Computed values

With LDA (VWN), we obtain for alpha-germanium(II) sulfide (remark: doubtful: it includes the strain energy of another functional's geometry) an energy relative to the rock-salt phase of -5.77 meV atom⁻¹.